a-InGaZnO<sub>4</sub> model prepared by cooling at 3 K/ps, Ga atom (bonded to 4 O; 3.76 Å from the defect) at an O vacancy (charge 0; the missing O was bonded to 2 In, 1 Ga and 1 Zn; nearest metals Zn at 1.5 Å, In at 1.9 Å, Ga at 2.1 Å, In at 3.0 Å and Ga at 3.6 Å) by r2SCAN (remark: not checked against measurements; a learned potential made the glass; includes a lasting rearrangement of the glass; with the core hole its sign may differ) → Ga 1s BE shift (initial state only) vs. mean Ga BE of the defect-free film -0.06 eV, Ga 1s binding energy shift in the initial-state approximation, relative to the same atom without the defect -0.15 eV